Simulation summary

Ca-Pd-In compound CaPdIn (P31m), neutral H_{i}, 27-atom simulation cell, with respect to the elemental phases by HSE06 (remark: doubtful: it includes the strain energy of another functional's geometry) → formation energy -0.09 eV
lanthanum copper nitride (La3CuN3) (P4/mmm), neutral H_{i}, 28-atom simulation cell, with respect to the elemental phases by r2SCAN → formation energy -0.29 eV
lead tin sulfide (PbSnS2) (C2/m), neutral V_{S} (site 3 of 4), 48-atom simulation cell, with respect to the elemental phases by MACE-MPA-0 (machine-learned potential) → formation energy 1.32 eV
Cr-Ni compound CrNi3 (P6_3/mmc), neutral Ni_{Cr}, nickel-rich, 24 atoms/cell by HSE06 (remark: doubtful: it includes the strain energy of another functional's geometry) → formation energy -0.18 eV